Calculated properties

According to rVV10, RuCo<sub>3</sub> intermetallic [#187] has an orbital moment of the most magnetic element of 0.083 μ_B.

According to DFT (PBEsol), Mn<sub>3</sub>Zn intermetallic [#166] has an orbital moment of the most magnetic element of 0.007 μ_B.